First-principles data

When CCHCHC(O)CHC on the (10-15) surface of ruthenium is calculated with optB88-vdW//rev-vdW-DF2 (remark: the same calculation in rev-vdW-DF2 missed its lab check), the E<sub>f</sub> [CH<sub>4</sub>(g)/H<sub>2</sub>O(g)/H<sub>2</sub>(g) reference] is 5.53 eV.